{"formula": "ScPb2TaO6", "sg": "#38", "case": "+2.4% biaxial strain in the (010) plane", "xc": "PBEsol", "lowest ω_opt(Γ) (< 0 if imaginary) [1/cm]": 46.31}